Computed values

At the r2SCAN level, Ba2In6Cd (P-3m1) shows an enthalpy of formation of -0.5 eV/atom.